Calculated properties

crystal & case & method & remark & dissolution energy (referenced to the free gas, negative if favorable) [eV] \\
\hline
TiO$_{2}$ (amorphous) & one Ar atom, lowest-energy site in one cell, centered 2.34 Å from the nearest atom of the pristine glass, shortest contact Ar–O 2.63 Å & r2SCAN on r2SCAN+rVV10 geometries & not checked against measurements; a learned potential made the glass & 1.36 \\